## Ta on W's site beside a vacancy of S in free-standing monolayer 2H-WS2
r²SCAN+rVV10 results
remark: a lower bound, as the guest's own compounds aren't counted; not checked against measurements
energy of formation when neutral, tungsten-rich, taking tantalum from its bcc crystal: 1.19 eV
energy of formation when neutral, sulfur-rich, taking tantalum from its bcc crystal: -0.08 eV

## gas-phase reaction Se(OtBu)2 + H2O → Se(OH)(OtBu) + tBuOH
transition-state theory on r²SCAN-D4//PBE0-D3(BJ) results
remark: not checked against measurements; the barrier from the reactants' complex may be much higher
lg(k′/s⁻¹) at 200 °C and 100 Pa coreactant partial pressure, pseudo-first-order: -10.5
lg(k′/s⁻¹) at 300 °C and 100 Pa coreactant partial pressure, pseudo-first-order: -8.3
lg(k′/s⁻¹) at 400 °C and 100 Pa coreactant partial pressure, pseudo-first-order: -6.7

## amorphous SiO2 surface with an OH density of 4.1 nm⁻², reaction O-[C3H9Si]* + AlEt3 → O-AlEt2* + [C3H9Si]Et (AlEt3 = triethylaluminium) at a full inhibitor layer of (dimethylamino)trimethylsilane (bound by SiMe3(NMe2) + H* → SiC3H9* + C2H7N; 2.8 per nm²), slab cell with a surface area of 1.45 nm²
rev-vdW-DF2//r²SCAN+rVV10 results
remark: not checked against measurements; one patch of a glass that a learned potential made; the slab has a lower form
apparent activation energy relative to the separated reactants: 1.32 eV
E_TS − E_IS, with the adsorbed state as initial state (IS): 1.90 eV
reaction energy from the separated reactants to the adsorbed products: -1.73 eV
net reaction energy with reactants and products at infinite separation: -1.27 eV

## clean Ru(0001), Cl atom (in Cl3Si; bonded to Si) of reacted SiCl4 (split into Cl3Si (on Ru) and Cl (on Ru)), surface concentration Γ = 0.99 nm⁻²
PBEsol ΔSCF on r²SCAN+rVV10 geometries results
remark: its lab check passed, but had no case like this; other products may be lower
binding energy E_b of the chlorine 2p3/2 level with respect to the Fermi energy after calibration to one experimental line: 199.04 eV

## monoclinic hafnium oxide [P21/c], Co substituting for Hf (Co_Hf), M_tot = 3 μ_B at q = +2, M_tot = 2 μ_B at q = +1, metastable state at q = +2
r²SCAN + one-dimensional multiphonon theory with HSE06 coupling results
remark: the same atoms are lower as another defect; the spin is unsure; one charge would lose its carrier to a band; the host also self-traps holes; from an extrapolated curve; such values missed their lab check badly, and real capture can be far faster
hole capture cross section by direct multiphonon emission at 300 K for the defect in charge state +1: 3.4e-21 cm²

## electron-impact dissociative attachment of MoBr2(CO)2 gas forming MoBr(CO)2 and Br⁻
B2GP-PLYP-D3(BJ)//ωB97X-D3(BJ) results
remark: not checked against measurements; a ground state's spin is unsure
minimum energy thermochemically required for the reaction at 0 K: 0.33 eV

## (110)-oriented ZnF2 surface, reaction ZnI* + F* → Zn vacancy + ZnFI(g) at a top Zn atom (originally bonded to 5 F), A = 1.65 nm² per surface cell
RPBE//r²SCAN+rVV10 results
remark: not checked against measurements
ΔE_des of the etch product: 1.13 eV

## the reaction Me-amd* → CH3NC(CH3)NCH2* + H* on Al/Ni-terminated NiAl(110), Me-amd: N,N'-dimethylacetamidinate
harmonic transition-state theory on r²SCAN+rVV10//rev-vdW-DF2 results
remark: the same calculation in rev-vdW-DF2 missed its lab check on barriers
log10(k_1/s⁻¹), forward step, T = 200 °C: 4.0
log10(k_1/s⁻¹), forward step, T = 300 °C: 5.5
log10(k_1/s⁻¹), forward step, T = 400 °C: 6.5
common logarithm of the rate constant of the back reaction in s⁻¹ per site, at 300 °C and unit coverages: 5.1

## Si2H6* + F* -> SiH3SiH2* + HF* step on the Ru/Si-terminated CsCl-type RuSi(110) slab
harmonic transition-state theory on r²SCAN+rVV10//rev-vdW-DF2 results
remark: the same calculation in rev-vdW-DF2 missed its lab check on barriers; an adsorbate has partly split
log₁₀(k_1/s⁻¹), forward step, per site with θ = 1 for each adsorbed reactant, T = 200 °C: -2.0
log₁₀(k_1/s⁻¹), forward step, per site with θ = 1 for each adsorbed reactant, T = 300 °C: 0.7
log₁₀(k_1/s⁻¹), forward step, per site with θ = 1 for each adsorbed reactant, T = 400 °C: 2.6

## amorphous InGaZnO4 (cooled at 3 K/ps), H atom (of a hydroxyl; nearest O at 0.980 and 2.28 Å; its O has Zn at 2.13 Å (which has 4 O), In at 2.20 Å (6 O), In at 2.20 Å (5 O)) at an O vacancy holding two H (charge +2; as one H on metal and a hydroxyl; the missing O was bonded to 2 In and 1 Ga; nearest metals Ga at 1.9 Å, In at 2.0 Å, In at 2.3 Å, Ga at 3.3 Å and Zn at 3.6 Å)
DFT (r2SCAN) results
remark: such values missed their lab check, which had only other elements; a learned potential made the glass
²H NMR quadrupolar coupling parameter C_Q: 0.258 MHz
electric field gradient asymmetry parameter: 0.04

## fluorinated rutile GeO2(110), with 5.6 terminal F and 5.6 bridging F per nm²
r²SCAN+rVV10 results
remark: a thin slab's edges, which may be those of its other face
valence band edge energy on the absolute vacuum scale: -9.73 eV
vacuum-aligned conduction band minimum: -6.95 eV

## gas-phase dissociation RuMeCl2 → RuCl2 + CH3
PBE0-D3(BJ)//ωB97X-D3(BJ) results
remark: not checked against measurements
dissociation energy at 0 K: 1.90 eV